Al4AsN3 [Pmm2, No. 25] by HSEsol => density of states within about 0.2 eV of the Fermi level 0.085 states/eV per atom
Ag2ZnPbS4 [I-42m], at 3 GPa by DFT (PBEsol) => density of states within about 0.2 eV of the Fermi level 0.206 states/eV per atom
Ga2MnNi3 [P-3m1, No. 164], +1.5% biaxial (0001) strain at constant perpendicular cell length by AM05 => density of states within about 0.2 eV of the Fermi level 0.612 states/eV per atom, spin polarisation near the Fermi level -24.43 %, largest spin moment on one atom 3.407 μB
BaIrO6Rh [P312, No. 149] by r2SCAN meta-GGA => density of states within about 0.2 eV of the Fermi level 0.465 states/eV per atom
Sn2S3 (ditin trisulfide) [R-3m, No. 166] by SCAN+rVV10 => density of states within about 0.2 eV of the Fermi level 0.233 states/eV per atom
AgAlLaSr [F-43m, No. 216] by LAK => density of states within about 0.2 eV of the Fermi level 0.711 states/eV per atom, mean Fermi velocity 3.917 10⁵ m/s
GaLu2Ni2 [Immm, No. 71] by r2SCAN meta-GGA => density of states within about 0.2 eV of the Fermi level 0.548 states/eV per atom, shear modulus (Hill average) 44.33 GPa, Young's modulus (Hill average) 117.2 GPa, Poisson's ratio (Hill average) 0.322, longitudinal speed of sound in a polycrystal 4.039 km/s, transverse speed of sound in a polycrystal 2.069 km/s
ZrCoZn [Cmcm], +1.6% uniaxial strain along [001] by r2SCAN meta-GGA => density of states within about 0.2 eV of the Fermi level 0.548 states/eV per atom, energy relative to the unstrained cell 1.945 meV/atom, uniaxial stress, positive in tension 2.508 GPa
Ti6O [Cmmm] by PBEsol+U => density of states within about 0.2 eV of the Fermi level 0.741 states/eV per atom
Hf2NbTiN4 [Pmm2] by HSE06 hybrid DFT => density of states within about 0.2 eV of the Fermi level 0.318 states/eV per atom
BiGa3Te6 [R3m, No. 160] by rVV10 => density of states within about 0.2 eV of the Fermi level 0.379 states/eV per atom
B3CNb2Zr4 [C2, No. 5] by DFT (PBEsol) => density of states within about 0.2 eV of the Fermi level 0.692 states/eV per atom, shear modulus (Hill average) 58.75 GPa, Young's modulus (Hill average) 156.9 GPa, Poisson's ratio (Hill average) 0.336, longitudinal speed of sound in a polycrystal 6.061 km/s, transverse speed of sound in a polycrystal 3.015 km/s
Ag2CaIn [Fm-3m, No. 225], 1.5 GPa by DFT-LDA => density of states within about 0.2 eV of the Fermi level 0.436 states/eV per atom, mean Fermi velocity 8.132 10⁵ m/s
HfLuB4 [Pmmm], on the lattice of HfZrB4 by r2SCAN meta-GGA => density of states within about 0.2 eV of the Fermi level 0.175 states/eV per atom
As2In3S [P-3m1, No. 164] by r2SCAN meta-GGA => density of states within about 0.2 eV of the Fermi level 0.183 states/eV per atom, shear modulus (Hill average) 37.81 GPa, Young's modulus (Hill average) 96.50 GPa, elastic constant C11 124.2 GPa, elastic constant C12 47.48 GPa, elastic constant C13 45.61 GPa
Pt3SbZn2 [P-3m1, No. 164] by DFT-LDA => density of states within about 0.2 eV of the Fermi level 0.306 states/eV per atom
IrTa2 [I4/mcm, No. 140] by HSEsol => density of states within about 0.2 eV of the Fermi level 0.732 states/eV per atom
Hf3C2 [P-3m1], on the lattice of Sc3C2 by TM => density of states within about 0.2 eV of the Fermi level 0.666 states/eV per atom
3R-TaS2 [R3m] by rVV10 => density of states within about 0.2 eV of the Fermi level 0.819 states/eV per atom, mean Fermi velocity 2.467 10⁵ m/s
NiGeN2 [P63/mmc] by SCAN => density of states within about 0.2 eV of the Fermi level 0.291 states/eV per atom
Au2AgIn2Sn [P-4m2] by r2SCAN meta-GGA => density of states within about 0.2 eV of the Fermi level 0.334 states/eV per atom, Drude plasma energy (mean over directions) 6.420 eV, Drude plasma energy (in the basal plane) 6.808 eV, Drude plasma energy (along c) 5.564 eV, resistivity times mean free path, ρλ (mean over directions) 13.02 10⁻¹⁶ Ω m², resistivity times mean free path, ρλ (in the basal plane) 11.76 10⁻¹⁶ Ω m²
PdPtSe4 [C2/m, No. 12], +1.5% biaxial (100) strain at constant perpendicular cell length by r²SCAN+D3(BJ)-ATM => density of states within about 0.2 eV of the Fermi level 0.304 states/eV per atom, energy relative to the unstrained cell 6.236 meV/atom, mean in-plane stress, positive in tension 3.150 GPa
Ti2O3 [Immm] by r2SCAN meta-GGA => density of states within about 0.2 eV of the Fermi level 0.496 states/eV per atom, Drude plasma energy (mean over directions) 4.247 eV, resistivity times mean free path, ρλ (mean over directions) 11.01 10⁻¹⁶ Ω m²
BaIrTe [P-6m2, No. 187] by r2SCAN meta-GGA => density of states within about 0.2 eV of the Fermi level 0.814 states/eV per atom, Drude plasma energy (mean over directions) 3.990 eV, Drude plasma energy (in the basal plane) 4.811 eV, Drude plasma energy (along c) 1.215 eV, resistivity times mean free path, ρλ (mean over directions) 17.08 10⁻¹⁶ Ω m², resistivity times mean free path, ρλ (in the basal plane) 12.31 10⁻¹⁶ Ω m²